{"compound": "N4 Nb3", "space_group": "P-31m", "method": "DFT (r2SCAN)", "computed Eg [eV]": 0.00}